Calculations on an H atom (neighbours Ga at 1.58 Å (which has 3 O); nearest O at 2.78 and 2.79 Å) at an O vacancy holding one H (charge +1; as H on metal; the missing O was bonded to 2 In and 1 Ga; nearest metals Ga at 1.9 Å, In at 2.1 Å, In at 2.5 Å, Ga at 3.5 Å and In at 3.5 Å) in amorphous InGaZnO4 (cooled at 270 K/ps) with HSE06 on r2SCAN geometries (remark: such values missed their lab check, which had only other elements; a learned potential made the glass) yield a ²H quadrupole coupling constant C_Q of 0.072 MHz and an asymmetry ηQ of the quadrupole coupling tensor of 0.08.